Relaxed structures from a DFT study of interstitial Al at the C core of the Lomer edge dislocation in SiC (F-43m)

They can include metastable forms and reference structures, such as a clean host or a free molecule. Learned potentials proposed many of the starting structures, and made any amorphous part.

The defect in the dipole's cell (AlC280Si280, charge +1), relaxed in r2SCAN:
561
Lattice="15.3561 -15.482 -1.5404 15.3562 15.482 1.5401 0 0 12.3218" pbc="T T T"
Si 15.321 -13.817 0.003
C 16.969 -12.725 0.001
C 13.921 -12.648 0.002
Si 15.752 -9.394 0.001
Si 18.829 -9.447 0.001
Si 12.744 -9.31 0.003
Si 9.731 -9.195 0.005
C 20.432 -8.361 0.001
C 14.281 -8.261 0.001
C 17.317 -8.305 0
C 8.187 -8.192 0.001
C 11.273 -8.204 0.002
Si 6.648 -5.157 0.001
Si 9.727 -5.157 0.001
Si 12.738 -5.068 0.001
Si 15.736 -4.988 0
Si 18.823 -4.956 -0.001
Si 21.957 -4.924 0.007
Si 25.129 -4.923 0.006
C 8.188 -4.176 0
C 5.176 -4.057 0
C 11.199 -4.057 0
C 14.17 -3.905 0
C 17.223 -3.859 0
C 20.354 -3.79 -0.003
C 26.734 -3.788 -0.002
C 23.544 -3.739 0.018
Si 7.038 -1.039 0
Si 9.339 -1.038 0
Si 4.177 -0.677 0.001
Si 12.202 -0.676 0
Si 1.127 -0.583 0.002
Si 15.251 -0.583 0.001
Si 18.339 -0.521 0.005
Si 28.75 -0.519 0.006
Si 21.442 -0.379 0.069
Si 25.642 -0.372 0.069
C 15.067 -14.904 1.541
Si 14.081 -11.559 1.543
Si 17.126 -11.632 1.541
C 18.759 -10.564 1.541
C 15.667 -10.487 1.541
C 12.679 -10.373 1.54
Si 8.187 -7.176 1.542
Si 11.274 -7.181 1.542
Si 14.291 -7.191 1.541
Si 17.327 -7.192 1.54
Si 20.433 -7.213 1.543
Si 23.544 -7.22 1.543
C 6.639 -6.175 1.541
C 9.735 -6.175 1.541
C 12.78 -6.116 1.541
C 15.792 -6.081 1.541
C 18.871 -6.076 1.54
C 21.986 -6.05 1.546
Si 8.188 -3.172 1.54
Si 5.25 -3.014 1.541
Si 11.126 -3.013 1.54
Si 14.043 -2.819 1.541
Si 17.095 -2.758 1.542
Si 20.243 -2.673 1.548
Si 26.844 -2.674 1.548
Si 23.541 -2.534 1.54
C 6.771 -2.048 1.54
C 9.604 -2.048 1.54
C 3.928 -1.758 1.541
C 12.449 -1.758 1.54
C 15.47 -1.67 1.54
C 18.564 -1.611 1.541
C 28.527 -1.609 1.541
Si 6.236 1.433 1.541
Si 10.144 1.433 1.54
Si 3.05 1.597 1.541
Si 13.328 1.598 1.54
Si 16.41 1.666 1.542
C 8.187 2.404 1.54
C 4.778 2.652 1.541
C 11.598 2.653 1.54
C 14.764 2.758 1.54
C 17.81 2.835 1.542
C 20.698 3.047 1.536
C 26.388 3.048 1.536
C 23.543 3.31 1.526
Si 6.622 5.935 1.541
Si 9.754 5.935 1.541
Si 12.902 6.034 1.541
Si 15.977 6.087 1.541
Si 18.985 6.171 1.544
Si 21.998 6.286 1.545
C 8.188 7.101 1.542
C 11.299 7.122 1.541
C 14.414 7.178 1.54
C 17.449 7.221 1.541
C 20.457 7.278 1.542
Si 18.993 10.413 1.541
Si 12.909 10.526 1.539
Si 15.996 10.493 1.541
C 14.509 11.624 1.54
C 17.562 11.578 1.541
C 21.769 -1.484 1.554
C 25.322 -1.481 1.552
Si 19.416 1.771 1.553
Si 27.668 1.771 1.554
Si 22.242 2.093 1.563
Si 24.841 2.094 1.563
Si 15.319 -13.817 3.081
C 16.968 -12.725 3.081
C 13.919 -12.649 3.081
Si 15.752 -9.394 3.081
Si 18.829 -9.446 3.081
Si 12.74 -9.315 3.081
Si 9.727 -9.204 3.081
C 20.432 -8.36 3.082
C 14.278 -8.263 3.08
C 17.316 -8.305 3.08
C 8.187 -8.196 3.081
C 11.269 -8.209 3.081
Si 6.648 -5.157 3.081
Si 9.727 -5.157 3.08
Si 12.738 -5.067 3.081
Si 15.735 -4.987 3.081
Si 18.821 -4.955 3.082
Si 21.966 -4.894 3.082
Si 25.12 -4.894 3.082
C 8.188 -4.176 3.081
C 5.176 -4.057 3.081
C 11.199 -4.057 3.08
C 14.168 -3.905 3.08
C 17.219 -3.86 3.08
C 20.341 -3.797 3.081
C 26.747 -3.795 3.081
C 23.544 -3.696 3.076
Si 7.038 -1.039 3.081
Si 9.339 -1.038 3.08
Si 4.178 -0.677 3.081
Si 12.201 -0.676 3.081
Si 1.127 -0.582 3.082
Si 15.251 -0.582 3.081
Si 18.35 -0.517 3.083
Si 28.739 -0.516 3.084
Si 21.538 -0.374 3.094
Si 25.547 -0.372 3.094
C 5.896 0.375 3.081
C 10.482 0.375 3.08
C 2.797 0.515 3.081
C 13.58 0.515 3.08
C 16.666 0.578 3.08
C 19.757 0.678 3.081
C 27.331 0.679 3.082
C 22.724 1.06 3.075
C 24.362 1.061 3.075
Si 8.188 3.572 3.081
Si 4.908 3.758 3.081
Si 11.469 3.758 3.081
Si 14.605 3.85 3.081
Si 17.648 3.922 3.083
Si 20.602 4.105 3.084
Si 26.483 4.106 3.084
Si 23.542 4.288 3.082
C 6.596 4.777 3.081
C 9.779 4.777 3.081
C 12.971 4.919 3.081
C 16.063 4.996 3.08
C 19.05 5.109 3.08
C 22.013 5.266 3.078
C 25.072 5.266 3.078
Si 11.298 8.269 3.083
Si 14.403 8.289 3.08
Si 17.44 8.29 3.081
Si 20.456 8.301 3.082
C 9.745 9.433 3.086
C 12.859 9.408 3.08
C 15.939 9.402 3.081
C 18.95 9.366 3.081
Si 14.638 12.723 3.082
Si 17.69 12.662 3.081
C 16.264 13.813 3.081
C 15.067 -14.904 4.621
Si 14.081 -11.559 4.619
Si 17.126 -11.632 4.621
C 18.759 -10.564 4.621
C 15.667 -10.487 4.621
C 12.679 -10.373 4.622
Si 8.187 -7.177 4.619
Si 11.274 -7.181 4.619
Si 14.29 -7.191 4.62
Si 17.327 -7.193 4.621
Si 20.435 -7.209 4.621
Si 23.544 -7.214 4.621
C 6.639 -6.175 4.62
C 9.735 -6.175 4.62
C 12.78 -6.116 4.62
C 15.791 -6.081 4.62
C 18.868 -6.078 4.621
C 21.989 -6.042 4.621
Si 8.188 -3.172 4.621
Si 5.25 -3.014 4.621
Si 11.126 -3.013 4.621
Si 14.043 -2.819 4.621
Si 17.096 -2.757 4.621
Si 20.249 -2.67 4.621
Si 26.837 -2.67 4.621
Si 23.541 -2.539 4.621
C 6.771 -2.048 4.621
C 9.604 -2.048 4.621
C 3.928 -1.758 4.621
C 12.448 -1.758 4.621
C 15.469 -1.67 4.621
C 18.563 -1.612 4.621
C 28.526 -1.61 4.621
C 21.772 -1.484 4.621
C 25.316 -1.483 4.621
Si 6.236 1.433 4.621
Si 10.144 1.433 4.621
Si 3.05 1.597 4.621
Si 13.328 1.598 4.62
Si 16.412 1.665 4.621
Si 19.425 1.765 4.62
Si 27.66 1.765 4.621
Si 22.247 2.086 4.621
Si 24.837 2.087 4.621
C 8.187 2.404 4.621
C 4.778 2.652 4.621
C 11.598 2.653 4.621
C 14.764 2.758 4.621
C 17.812 2.834 4.62
C 20.698 3.048 4.621
C 26.388 3.048 4.621
C 23.543 3.315 4.621
Si 6.623 5.937 4.622
Si 9.754 5.936 4.621
Si 12.902 6.035 4.621
Si 15.978 6.088 4.62
Si 18.989 6.166 4.621
Si 22.001 6.277 4.621
C 8.188 7.102 4.622
C 11.3 7.123 4.622
C 14.414 7.179 4.62
C 17.452 7.219 4.621
C 20.46 7.274 4.621
Si 18.994 10.414 4.621
Si 12.91 10.527 4.622
Si 15.997 10.494 4.621
C 14.513 11.623 4.621
C 17.564 11.578 4.621
Si 21.537 -0.374 6.148
Si 25.547 -0.372 6.148
Si 15.321 -13.817 6.159
C 16.968 -12.725 6.161
C 13.921 -12.648 6.16
Si 15.752 -9.394 6.161
Si 18.829 -9.446 6.161
Si 12.744 -9.31 6.158
Si 9.731 -9.195 6.157
C 20.432 -8.36 6.16
C 14.281 -8.261 6.16
C 17.317 -8.305 6.162
C 8.187 -8.192 6.16
C 11.273 -8.204 6.16
Si 6.648 -5.158 6.161
Si 9.727 -5.157 6.16
Si 12.737 -5.068 6.16
Si 15.735 -4.987 6.161
Si 18.821 -4.955 6.16
Si 21.965 -4.894 6.16
Si 25.12 -4.894 6.16
C 8.187 -4.176 6.161
C 5.176 -4.058 6.161
C 11.198 -4.057 6.161
C 14.168 -3.905 6.161
C 17.219 -3.86 6.161
C 20.341 -3.797 6.16
C 26.746 -3.795 6.16
C 23.543 -3.696 6.166
Si 7.038 -1.039 6.161
Si 9.339 -1.038 6.161
Si 4.178 -0.677 6.161
Si 12.201 -0.676 6.161
Si 1.127 -0.583 6.161
Si 15.251 -0.582 6.16
Si 18.349 -0.517 6.158
Si 28.739 -0.516 6.158
C 5.896 0.375 6.161
C 10.482 0.375 6.161
C 2.797 0.515 6.162
C 13.58 0.515 6.16
C 16.666 0.578 6.16
C 19.757 0.678 6.159
C 27.331 0.678 6.16
C 22.724 1.06 6.167
C 24.362 1.061 6.167
Si 8.188 3.572 6.161
Si 4.908 3.758 6.161
Si 11.469 3.758 6.161
Si 14.605 3.851 6.16
Si 17.647 3.923 6.158
Si 20.601 4.105 6.157
Si 26.482 4.106 6.157
Si 23.542 4.288 6.16
C 6.595 4.777 6.161
C 9.779 4.776 6.161
C 12.971 4.919 6.161
C 16.063 4.996 6.16
C 19.05 5.109 6.162
C 22.013 5.266 6.164
C 25.072 5.266 6.164
Si 11.296 8.273 6.161
Si 14.404 8.289 6.161
Si 17.44 8.29 6.16
Si 20.456 8.301 6.159
C 9.742 9.441 6.161
C 12.862 9.405 6.161
C 15.94 9.402 6.161
C 18.951 9.366 6.16
Si 14.636 12.724 6.161
Si 17.69 12.662 6.161
C 16.265 13.813 6.161
C 15.066 -14.903 7.702
Si 14.083 -11.558 7.699
Si 17.127 -11.632 7.701
C 18.759 -10.564 7.701
C 15.667 -10.488 7.702
C 12.685 -10.367 7.699
Si 8.187 -7.176 7.7
Si 11.275 -7.18 7.7
Si 14.291 -7.191 7.701
Si 17.328 -7.192 7.702
Si 20.433 -7.213 7.699
Si 23.544 -7.22 7.699
C 6.639 -6.175 7.701
C 9.735 -6.175 7.701
C 12.781 -6.116 7.701
C 15.792 -6.08 7.701
C 18.871 -6.076 7.702
C 21.986 -6.05 7.696
Si 8.188 -3.172 7.701
Si 5.25 -3.014 7.701
Si 11.126 -3.014 7.701
Si 14.043 -2.819 7.701
Si 17.095 -2.758 7.7
Si 20.243 -2.673 7.694
Si 26.843 -2.674 7.694
Si 23.54 -2.534 7.702
C 6.771 -2.049 7.701
C 9.604 -2.048 7.701
C 3.928 -1.758 7.701
C 12.449 -1.758 7.701
C 15.47 -1.67 7.701
C 18.564 -1.611 7.7
C 28.526 -1.61 7.701
C 21.768 -1.483 7.688
C 25.321 -1.481 7.689
Si 6.236 1.433 7.701
Si 10.144 1.433 7.701
Si 3.05 1.597 7.701
Si 13.328 1.598 7.7
Si 16.409 1.666 7.699
Si 19.416 1.772 7.688
Si 27.668 1.771 7.688
Si 22.242 2.093 7.679
Si 24.841 2.094 7.679
C 8.187 2.404 7.701
C 4.778 2.652 7.702
C 11.598 2.653 7.701
C 14.764 2.758 7.7
C 17.81 2.835 7.698
C 20.698 3.047 7.705
C 26.388 3.047 7.705
C 23.542 3.31 7.716
Si 6.623 5.937 7.701
Si 9.753 5.936 7.7
Si 12.902 6.035 7.7
Si 15.977 6.088 7.7
Si 18.985 6.171 7.698
Si 21.998 6.286 7.697
C 8.188 7.102 7.7
C 11.299 7.123 7.7
C 14.414 7.179 7.702
C 17.449 7.222 7.7
C 20.457 7.278 7.7
Si 18.994 10.413 7.701
Si 12.91 10.527 7.7
Si 15.997 10.494 7.701
C 14.513 11.623 7.701
C 17.564 11.577 7.701
Si 15.323 -13.817 9.242
C 16.969 -12.725 9.242
C 13.922 -12.649 9.242
Si 15.752 -9.394 9.242
Si 18.829 -9.447 9.241
Si 12.744 -9.31 9.242
Si 9.732 -9.194 9.242
C 20.432 -8.361 9.241
C 14.281 -8.261 9.242
C 17.317 -8.305 9.242
C 8.187 -8.193 9.242
C 11.274 -8.204 9.242
Si 6.648 -5.157 9.242
Si 9.727 -5.157 9.242
Si 12.738 -5.067 9.241
Si 15.736 -4.987 9.242
Si 18.822 -4.955 9.243
Si 21.956 -4.924 9.235
Si 25.128 -4.923 9.235
C 8.188 -4.176 9.242
C 5.176 -4.058 9.242
C 11.199 -4.057 9.241
C 14.17 -3.905 9.241
C 17.223 -3.859 9.242
C 20.354 -3.79 9.244
C 26.734 -3.788 9.244
C 23.543 -3.739 9.224
Si 7.038 -1.039 9.242
Si 9.339 -1.038 9.241
Si 4.177 -0.677 9.242
Si 12.202 -0.677 9.241
Si 1.127 -0.583 9.241
Si 15.251 -0.583 9.24
Si 18.338 -0.52 9.236
Si 28.75 -0.519 9.236
Si 21.441 -0.378 9.172
Si 25.642 -0.372 9.173
C 5.895 0.375 9.242
C 10.482 0.375 9.241
C 2.796 0.515 9.242
C 13.581 0.515 9.241
C 16.666 0.579 9.241
C 19.744 0.687 9.237
C 27.342 0.686 9.238
Si 8.188 3.572 9.241
Si 4.908 3.758 9.242
Si 11.469 3.758 9.241
Si 14.604 3.85 9.24
Si 17.646 3.923 9.238
Si 20.593 4.12 9.231
Si 26.491 4.122 9.231
Si 23.542 4.318 9.232
C 6.596 4.777 9.241
C 9.779 4.776 9.241
C 12.971 4.919 9.241
C 16.062 4.995 9.241
C 19.044 5.115 9.239
C 22.007 5.277 9.239
C 25.077 5.277 9.239
Si 11.298 8.269 9.239
Si 14.403 8.289 9.242
Si 17.439 8.29 9.241
Si 20.454 8.302 9.241
C 9.744 9.433 9.236
C 12.859 9.407 9.242
C 15.939 9.402 9.242
C 18.95 9.366 9.241
Si 14.638 12.723 9.24
Si 17.69 12.662 9.241
C 16.264 13.813 9.241
C 22.695 1.065 9.277
C 24.391 1.067 9.277
C 15.067 -14.903 10.782
Si 14.083 -11.558 10.785
Si 17.127 -11.632 10.783
C 18.759 -10.564 10.782
C 15.667 -10.488 10.782
C 12.685 -10.367 10.784
Si 8.187 -7.176 10.783
Si 11.276 -7.18 10.783
Si 14.291 -7.191 10.782
Si 17.327 -7.193 10.782
Si 20.432 -7.216 10.782
Si 23.544 -7.223 10.782
C 6.639 -6.175 10.782
C 9.735 -6.175 10.782
C 12.781 -6.116 10.782
C 15.792 -6.081 10.782
C 18.871 -6.078 10.782
C 21.986 -6.053 10.782
Si 8.188 -3.172 10.782
Si 5.249 -3.014 10.782
Si 11.128 -3.014 10.782
Si 14.047 -2.819 10.782
Si 17.101 -2.759 10.782
Si 20.242 -2.674 10.782
Si 23.537 -2.71 10.782
Si 26.843 -2.677 10.782
C 6.771 -2.049 10.782
C 9.605 -2.048 10.782
C 3.925 -1.758 10.782
C 12.451 -1.758 10.781
C 15.476 -1.669 10.781
C 18.579 -1.606 10.781
C 28.511 -1.605 10.782
C 21.83 -1.431 10.781
C 25.261 -1.425 10.782
Al 23.538 -0.19 10.782
Si 6.236 1.433 10.782
Si 10.144 1.433 10.781
Si 3.05 1.597 10.782
Si 13.327 1.598 10.781
Si 16.407 1.666 10.781
Si 19.412 1.774 10.781
Si 27.672 1.773 10.782
Si 22.219 2.177 10.782
Si 24.865 2.177 10.781
C 8.187 2.404 10.782
C 4.778 2.652 10.782
C 11.598 2.653 10.781
C 14.763 2.758 10.781
C 17.808 2.834 10.781
C 20.672 3.073 10.782
C 26.413 3.073 10.782
C 23.543 3.353 10.782
Si 6.622 5.935 10.781
Si 9.753 5.935 10.781
Si 12.902 6.034 10.781
Si 15.977 6.087 10.781
Si 18.984 6.171 10.782
Si 21.997 6.288 10.782
C 8.188 7.101 10.781
C 11.299 7.122 10.781
C 14.414 7.178 10.782
C 17.449 7.221 10.782
C 20.456 7.278 10.782
Si 18.993 10.414 10.782
Si 12.909 10.526 10.783
Si 15.996 10.494 10.782
C 14.509 11.624 10.782
C 17.562 11.578 10.782
C 5.895 0.375 12.322
C 10.482 0.375 12.322
C 2.796 0.515 12.323
C 13.581 0.515 12.321
C 16.666 0.579 12.322
C 19.745 0.687 12.325
C 27.343 0.686 12.327
C 22.695 1.065 12.286
C 24.391 1.067 12.287
Si 8.188 3.572 12.322
Si 4.908 3.757 12.322
Si 11.469 3.758 12.322
Si 14.605 3.85 12.322
Si 17.646 3.922 12.324
Si 20.593 4.12 12.332
Si 26.491 4.122 12.332
Si 23.542 4.318 12.331
C 6.596 4.777 12.322
C 9.779 4.776 12.322
C 12.971 4.919 12.322
C 16.063 4.995 12.322
C 19.044 5.115 12.324
C 22.007 5.277 12.324
C 25.078 5.277 12.324
Si 11.299 8.266 12.322
Si 14.404 8.288 12.322
Si 17.439 8.29 12.322
Si 20.454 8.302 12.323
C 9.745 9.43 12.322
C 12.86 9.406 12.322
C 15.939 9.402 12.322
C 18.95 9.367 12.322
Si 14.631 12.721 12.322
Si 17.687 12.661 12.322
C 16.258 13.814 12.322
